With BEEF-vdW, we obtain for RuPtCuAl₃ (Amm2) a formation energy from the elements of -0.52 eV per atom.
Calculations on Ni2GeO4 (Fd-3m) (-2% biaxial strain in the (001) plane) with PET-OMat-S (machine-learned potential) yield an E(ε) − E(0) of 7.199 meV atom⁻¹ and a mean biaxial stress (tension positive) of -5.892 GPa.
With TASK, we obtain for Sr₂AlBiO₆ (I4/m) a conduction-band effective mass of 0.41 m0.
With PET-OMAD-S (machine-learned potential), we obtain for La2Ge2Se (R-3m) a compression modulus of 64 GPa.
With TPSS, we obtain for AgCuTlInSe₄ (I-4) (remark: doubtful: it includes the strain energy of another functional's geometry) an energy of mixing ΔE_mix (reference states: AgCuIn₂Se₄ and AgCuTl₂Se₄, both in space group I-42m) of 0.433 meV atom⁻¹.
Calculations on Hf2ZrRh (P4/mmm) (-0.8% uniaxial strain along [110]) with HSE yield a density of states within about 0.2 eV of the Fermi energy of 0.690 states/eV per atom, a ⟨vF⟩ of 4.212 10⁵ m/s, an E(ε) − E(0) of 0.649 meV atom⁻¹ and a uniaxial stress σ (positive in tension) of -1.270 GPa.
Calculations on Zr₃In₂Si (P4/mmm) with GGA-PBEsol yield a density of states within about 0.2 eV of the Fermi energy of 0.595 states/eV per atom, a G_VRH of 29.21 GPa, a Hill-averaged Young's modulus of 80.55 GPa, an elastic tensor component C11 of 180.7 GPa, an elastic tensor component C12 of 64.19 GPa and an elastic tensor component C13 of 84.24 GPa.
With RS-DDH, we obtain for ordered KBr₀.₅I₀.₅ (R-3m) a calculated minimum vertical band gap of 6.218 eV.
Calculations on tantalum monosulfide (I4₁md) with GGA-PBEsol yield a density of states within about 0.2 eV of the Fermi energy of 0.478 states/eV per atom, a ⟨vF⟩ of 5.281 10⁵ m/s, a direction-averaged Drude plasma frequency of 5.391 eV, an intraband plasma frequency ωp (E ∥ ab) of 5.959 eV, a free-carrier plasma energy in the c direction of 4.022 eV and a direction-averaged ρλ of 10.49 10⁻¹⁶ Ω m².
With MACE-MPA-0 (machine-learned potential), we obtain for Ca2HfZrSb4 (P2/m) a formation energy from the elements of -0.77 eV per atom.
Calculations on HfSnS2 (R-3m) with GGA-PBEsol yield a density of states within about 0.2 eV of the Fermi energy of 0.431 states/eV per atom, a ⟨vF⟩ of 7.056 10⁵ m/s, a G_VRH of 20.21 GPa, a Hill-averaged Young's modulus of 54.42 GPa, an elastic tensor component C11 of 112.2 GPa and an elastic tensor component C12 of 35.59 GPa.
With HSE, we obtain for Hf2GaN (R3m) (at 10 GPa) a calculated energy band gap of 0.00 eV.